Calculated properties

Formula, Space group, System, Functional, Remark, Result
hexagonal MgPbSSe, P-6m2, "(11-20) face, 10.0 Å thick film", DFT-LDA, -, E_vac − E_VBM 5.3 eV
trigonal TaNbW2Co8, P3m1, "neutral W vacancy defect (next to 12 Co, 1 Nb and 3 Ta), simulation box of 36 atoms", GGA-PBEsol, -, N(E) within ~0.4 eV of EF 1.437 states/eV per atom; spin polarization near the Fermi level -5.36 %; cell spin magnetic moment 7.609 Bohr magnetons; maximum atom-resolved spin moment 0.536 Bohr magnetons
orthorhombic NbFeP, Pnma, "(010) face, 5.3 Å thick film", r²SCAN, doubtful, workfunction 4.4 eV
tetragonal RhCo2, P4/nmm, -, r²SCAN, -, net magnetic moment μ 1.5 μB per atom